DFT results

| compound | space group | case | functional | average DOS within approximately ±0.4 eV of the Fermi level [states/eV per atom] |
|---|---|---|---|---|
| Nb$_6$WPd | I4/mmm | - | GGA-PBEsol | 0.840 |
| BaPtGa3 | I4mm | - | TPSS | 0.495 |
| Ti$_4$MoC$_4$N | R-3m | substitutional sulfur impurity at the nitrogen site (SN), 1 out of 4 | r²SCAN | 0.363 |
| Ta$_4$Nb$_2$C$_3$ | P31m | neutral nitrogen in an interstitial position (N$_\text{i}$), cell size N$_{atoms}$ = 27 | optPBE-vdW | 0.349 |